Task: estimate the PBEsol ΔSCF on r2SCAN+rVV10 geometries result for a Cl atom (bonded to Si, and to Hf of the surface; one of 2 alike) of intact adsorbed SiMeCl3 on a-HfO2 with OH coverage of 6.7 nm⁻² (adsorbed at an areal density of 0.84/nm²) (remark: not checked against measurements; one small patch, and a learned potential made the glass; at best metastable, as a reacted form is lower; a bond of the surface opens).
Answer: core-level Cl 2p3/2 binding-energy shift (relative to Cl bonded to Si in gaseous SiMeCl3) -2.86 eV